Heusler VCo2Si (transition: Curie) was studied in PBE force theorem, where its force-theorem Weiss temperature equals 489 K, its spin-wave bandwidth (magnetic force theorem) equals 399 meV and its spin-wave stiffness constant (magnetic force theorem) equals 419 meV Å². MnTe (manganese telluride) [P4/nmm, no. 129] (transition: Néel) was studied in PBE force theorem, where its force-theorem Weiss temperature equals -2196 K, its spin-wave bandwidth (magnetic force theorem) equals 125 meV and its spin-wave velocity c from force-theorem calculations equals 33.5 km s⁻¹. Experimentally, MnTe (phase not stated) has a Curie-Weiss temperature of -690 K (hexagonal layer magnetic ion lattice).